When t-phase ZrO2 (P42/nmc) with 12.5% In (cation-site basis) and 3.12% compensating O vacancies (O-site basis) (0 GPa, Zr28In4O62 quasirandom supercell, single configuration) is calculated with LDA (remark: not checked against measurements), the ε∞ (mean) is 5.49.
We ran r2SCAN-D4//ωB97X-D3(BJ) on the gas-phase reaction Si(OCH3)3(CH2CH2CH3) + Si(NH2)4 → Si(NH2)3(NHSi(OCH3)2(CH2CH2CH3)) + CH3OH (second reactant: a molecular model of an amino group; surface modeled: silicon nitride) (remark: not checked against measurements) and found that its enthalpy of the singlet transition state relative to the separated reactants at 298 K is 97.1 kJ mol⁻¹.
We ran PBEsol on F migration by the vacancy mechanism in rock-salt TiN (Fm-3m) (path: the lowest for long-range travel, on N's site, paired with a vacancy of N) (remark: a rival form or path lies close; not checked against measurements) and found that its migration volume ΔVm = ∂Em/∂P is 5.2 Å^3, its biaxial strain sensitivity of the activation energy for migration, (001) plane, tension positive, signed minimum over orientations is -193 meV/%, its strain derivative of the migration barrier for biaxial strain in the (001) plane (tensile positive), maximum over orientations is -104 meV/%, its lower limit over orientations of the slope of hopping barrier versus tensile strain, uniaxial loading along [100] is -109 meV/% and its maximum strain derivative of the migration barrier over orientations, uniaxial stress along [100] (tensile strain positive) is -35 meV/%.
When a pair of neutral K and Lu atoms in vacuum (lowest electronic state found, classical scattering, repulsive part of the potential, vs. center-of-mass energy) is calculated with scalar-relativistic PBE0 (remark: not checked against measurements), the diffusion cross section at 100 eV is 4.34 Å², the diffusion cross section at 300 eV is 2.60 Å², the diffusion cross section at 1000 eV is 1.39 Å² and the diffusion cross section at 3000 eV is 0.723 Å².
When the gas-phase protolysis Ru(C2H5)Cp(CO)2 + CH3OH → Ru(CH3O)Cp(CO)2 + C2H6 is calculated with ωB97M-V//ωB97X-D3(BJ), the Eckart κ(T) for the highest transition state at T = 100 °C is 2.1, the Eckart κ(T) for the highest transition state at T = 200 °C is 1.6, the Eckart κ(T) for the highest transition state at T = 300 °C is 1.3 and the Eckart κ(T) for the highest transition state at T = 400 °C is 1.2.
When the reaction O-H* + SiMe3(NMe2) → O-SiMe3* + HNMe2 (SiMe3(NMe2) = (dimethylamino)trimethylsilane) on α-cristobalite SiO2(101) surface with a single-silanol density of 4.9 nm⁻² (1.63 nm² supercell) is calculated with ωB97M-V//r2SCAN+rVV10 (remark: not checked against measurements), the reaction energy from the separated reactants to the adsorbed products is -1.25 eV, the ΔE, separated reactants → separated products is -0.92 eV and the E_des of the gaseous product is 0.33 eV.
When gadolinium-doped Hf0.5Zr0.5O2, antipolar orthorhombic phase (Pbca), 6.25% of cation sites doped, 1.56% of oxygen sites vacant as compensation (coherent with the (111) plane of the polar phase at +3% biaxial strain, in its own most stable orientation, one SQS supercell (Hf15Zr15Gd2O63)) is calculated with r2SCAN+rVV10, the CN_eff(O) is 3.3 and the mean O bond length is 2.157 Å.
We ran PBE0-D3(BJ)//ωB97X-D3(BJ) on gaseous ZrBr2 (name: zirconium dibromide) (remark: not checked against measurements) and found that its adiabatic ionization energy is 7.12 eV and its vertical electron affinity is 1.28 eV.
When OH adsorbed on amorphous InGaZnO4 with 6.9 OH per nm² (intact molecule, surface coverage 0.86 nm^-2) is calculated with ωB97M-V//r2SCAN+rVV10 (remark: not checked against measurements; one small patch, and a learned potential made the glass; the surface is metastable, as it has a lower form), the Ead (negative values indicate attraction to the surface) is -0.95 eV.
When one Pd atom on a free-standing pristine WSe2 monolayer with the trigonal prismatic 1H structure (activated state for permeation through the membrane) is calculated with r2SCAN+rVV10, the energy cost of deforming the sheet is 6.20 eV.
We ran r2SCAN with HSE06 band edges on a substitutional P impurity at the O site (P(O)) in cubic dysprosium oxide (remark: such peaks were too low in GaN; this method missed its lab check on levels) and found that its luminescence band maximum for radiative capture of a hole by the defect with charge -1 is 2.40 eV.
We ran PBEsol (partly with r2SCAN force constants) + T-matrix and Boltzmann transport on Zn on C's site in 4H-SiC (P63mc) (4H polytype, hexagonal (h) C site, neutral, 2 unpaired electrons, 1e20 defects/cm³) (remark: the same calculation in r2SCAN missed its lab check; leaves out scattering by the defect's spin or reorientation; from a small supercell, whose images affect the defect strongly; sensitive to a small gap between the defect's levels) and found that its average phonon-defect scattering rate at 2 THz due to force-constant changes only is 2.1 ns⁻¹, its average phonon-defect scattering rate at 3 THz due to force-constant changes only is 15 ns⁻¹, its average phonon-defect scattering rate at 4 THz due to force-constant changes only is 94 ns⁻¹, its average phonon-defect scattering rate at 6 THz due to force-constant changes only is 340 ns⁻¹, its average phonon-defect scattering rate at 8 THz due to force-constant changes only is 200 ns⁻¹ and its average phonon-defect scattering rate at 12 THz due to force-constant changes only is 140 ns⁻¹.
We ran rev-vdW-DF2 on r2SCAN+rVV10 geometries on one Ar atom in a-ZrO2 (guest in the most stable position of one cell, its centre 2.11 Å from the nearest atom of the empty glass, nearest guest–host pair Ar–O at 2.64 Å) (remark: not checked against measurements; a learned potential made the glass; bonds of the glass change) and found that its solution energy E_sol (gas-phase reference, negative = bound) is 1.21 eV.
When CsCl-type TiRh is calculated with r2SCAN + spin-orbit coupling (remark: not checked against measurements; the lattice has imaginary phonons at 295 K in one or more functionals), the Sharvin conductance per unit area through the (001) plane is 1.35 ×10¹⁵ S/m², the Sharvin conductance per unit area through the (110) plane is 1.36 ×10¹⁵ S/m², the Sharvin conductance per unit area through the (111) plane is 1.38 ×10¹⁵ S/m² and the mean ballistic G/A, averaged over all planes is 1.36 ×10¹⁵ S/m².
When pentakis(dimethylamido)tantalum adsorbed on a full inhibitor layer of acetic acid (bound by AcOH → C2H3O2* + ½ H2; 7.6 per nm²) on clean Ru(0001) (1.57 nm² supercell) is calculated with r2SCAN+rVV10, the shortest H···H distance between the molecule and an inhibitor is 2.30 Å, the z(Ta, precursor) − z(top heavy atom, undisturbed layer) is 4.6 Å and the total Bader charge of the adsorbed molecule is 0.01 e.
We ran r2SCAN+rVV10 on wurtzite GaN with Sr on 25% of the cation sites and Zr on 25% of the cation sites (stress-free, one quasi-random Ga24Sr12Zr12N48 cell, single domain) (remark: not checked against measurements) and found that its C11 is 178 GPa, its C12 is 103 GPa, its C13 is 90 GPa, its C33 is 147 GPa and its C44 is 52 GPa.
We ran r2SCAN+rVV10//rev-vdW-DF2 on cyclo[CH2CH2CHCHCH] adsorbate on the Ni-terminated δ-Ni2Si(100) facet (axes b < a < c) (remark: the same calculation in rev-vdW-DF2 missed its lab check) and found that its formation energy referenced to gas-phase CH4 and H2 is 4.40 eV.
When H–P bond scission of PH* to H* + P* over Rh(211) is calculated with harmonic transition-state theory on optB88-vdW//rev-vdW-DF2 (remark: the same calculation in rev-vdW-DF2 missed its lab check on barriers), the 200 °C forward rate constant, log10(k/s⁻¹) is 11.7, the 300 °C forward rate constant, log10(k/s⁻¹) is 11.9, the 400 °C forward rate constant, log10(k/s⁻¹) is 12.1 and the log10 of the reverse rate constant in s⁻¹ at 300 °C, per site at unit coverages is 6.5.
We ran scalar-relativistic LDA on a pair of neutral Kr and Cs atoms in vacuum (lowest state found, E(AB) − E(A) − E(B)) (remark: not checked against measurements) and found that its pair interaction energy at an interatomic distance of 0.7 Å is 979.1 eV, its pair interaction energy at an interatomic distance of 0.8 Å is 597.9 eV, its pair interaction energy at an interatomic distance of 0.9 Å is 383.5 eV, its pair interaction energy at an interatomic distance of 1 Å is 258.1 eV, its pair interaction energy at an interatomic distance of 1.1 Å is 179.5 eV and its pair interaction energy at an interatomic distance of 1.2 Å is 126.8 eV.
We ran r2SCAN on Sb on the Si site at the (011) twin boundary in C54 TiSi2 (most stable site, one solute atom per 1.13 nm², with a the shortest axis and c the longest) and found that its minimum Sb-Ti distance from the solute is 2.65 Å, its minimum Sb-Si distance from the solute is 2.69 Å, its Q_Bader(Sb solute) is -0.63 e and its Sb solute Voronoi volume is 16.0 Å^3.
When the reaction Zn (adatom) + Ga (top layer) → Zn (top layer) + Ga (adatom) (incorporation of an adatom) on clean GaN(10-10) (1.32 nm² cell) is calculated with ωB97M-V//r2SCAN+rVV10 (remark: not checked against measurements), the incorporation energy (negative if favourable) is -0.31 eV.
We ran PBEsol with a finer k-mesh on r2SCAN+rVV10 geometries on a shorted capacitor of wurtzite ZnO (0001) between Ru(0001) electrodes (8 cation planes thick, hcp Ru strained to fit the film, abrupt single-domain model) (remark: the same calculation in r2SCAN+rVV10 missed its lab check; carriers spilled into the film in r2SCAN+rVV10, so barriers and fields reflect a pinned band edge, not the interface; includes any change in the interface's bonding) and found that its ΔφBn on switching P from pointing toward the electrode to pointing away from it is -0.83 eV.
When the Ge interstitial (Ge(i)) in diamond cubic silicon (charge +1, spin 1/2, about C3v symmetry, nucleus: Ge with 7 Si at 2.46 to 2.71 Å, part of the defect and with the most spin) is calculated with PBEsol on HSE06 geometries (remark: this charge is never the stable one; probably depends on the cell's size), the net spin within the atom's Voronoi cell is 0.112 electrons.
When an N dangling bond (back-bonded to two Si) near the SiO2/Si3N4 interface (5.1 Å from interface 1 on the amorphous Si3N4 side) is calculated with HSE06 (remark: one site in one model; the glass itself may hold the carrier; this method missed its lab check), the Fermi level above the amorphous Si3N4 VBM at which charge states -1 and -3 have equal formation energy is 3.96 eV.